{"formula": "splitting of CH2CHCHCO* into co-products CH2CHCH* and CO* on the (211) face of iridium", "xc": "RPBE//rev-vdW-DF2", "remark": "the saddle is mainly another motion than the bond's breaking", "activation energy (E_a) relative to the adsorbed reactant state [eV]": 0.36, "transition-state energy relative to the gas-phase reactant [eV]": -2.07}
{"formula": "bare Cu(111) surface", "case": "reaction [C4H9S]* + SiH2I2 → I* + [C4H9S]SiH2I* at a full inhibitor layer of butanethiol (bound by BuSH → C4H9S* + ½ H2; 6.1 per nm²), 1.48 nm² cell, gas at 10 Pa", "xc": "transition-state theory on rev-vdW-DF2//r2SCAN+rVV10", "remark": "not checked against measurements; a higher saddle may lie on the way; an inhibitor lifts off the surface, over an unknown barrier; from a constrained structure, not a true saddle; includes a rearrangement of the surface; the top may be a constrained point on the way into the layer; with estimated vibrations", "lg(k/s⁻¹) for the reaction starting from the adsorbed state, 400 °C": -4.3}